Formula; Space group; Case; Method; Result
Sn2CuPd5; Pbam, No. 55; -; r2SCAN; "unit-cell parameter a 5.603 Å; b lattice parameter 11.14 Å; unit cell dimension c 4.025 Å"
FeCoAl2; P4/mmm; Ir substituting for Co, 1 in 8; PBEsol; "unit-cell parameter a 4.037 Å; unit cell dimension c 2.826 Å; mean dopant-site bond length (CN = 8) 2.513 Å; change in cell volume per atom 1.370 %"
Bi2Mg2RbCs; P4mm, No. 99; -; r2SCAN; "unit-cell parameter a 5.007 Å; unit cell dimension c 8.987 Å"
ScAgPtO4; Imma; -; r2SCAN; "unit-cell parameter a 6.352 Å; b lattice parameter 6.473 Å; unit cell dimension c 8.835 Å"
kyanite (Al2SiO5); P-1; Be substituting for Si (site 1 of 2), 1 in 4; r2SCAN; "unit-cell parameter a 5.557 Å; b lattice parameter 7.100 Å; unit cell dimension c 7.878 Å; mean dopant-site bond length (CN = 4) 1.644 Å; change in cell volume per atom -0.451 %"
Ca2IrNiO6; C2/m; -; r2SCAN; "unit-cell parameter a 9.359 Å; b lattice parameter 5.415 Å; unit cell dimension c 5.473 Å"
Au4PdSr; P-6m2, No. 187; -; r2SCAN; "unit-cell parameter a 5.610 Å; unit cell dimension c 4.555 Å"
GaCrMgS4; Imma, No. 74; Br incorporated on the S sublattice (next to 1 Cr, 2 Ga and 1 Mg), 1 in 16; r2SCAN; "unit-cell parameter a 7.322 Å; b lattice parameter 7.286 Å; unit cell dimension c 10.26 Å; mean dopant-site bond length (CN = 4) 2.738 Å; change in cell volume per atom 1.986 %"
Al2Mg6Sr; P4/mmm, No. 123; Y incorporated on the Sr sublattice, 1 in 4; r2SCAN; "unit-cell parameter a 4.553 Å; unit cell dimension c 10.37 Å; mean dopant-site bond length (CN = 16) 3.568 Å; change in cell volume per atom -1.921 %"
Hf2S3Se; -; isolated sheet; r2SCAN; "unit-cell parameter a 7.336 Å; thickness d from the bottommost to the topmost atom 3.229 Å"
ThSrK2Se4; P2/m, No. 10; -; r2SCAN; "unit-cell parameter a 7.667 Å; b lattice parameter 4.421 Å; unit cell dimension c 8.015 Å"
PtAg3; C2/m; -; r2SCAN; "unit-cell parameter a 9.510 Å; b lattice parameter 2.856 Å; unit cell dimension c 4.969 Å; crystal density 12.95 g/cc; average nearest-neighbor distance ⟨dNN⟩ 2.843 Å; interaxial angle β in the conventional cell 99.84 degrees"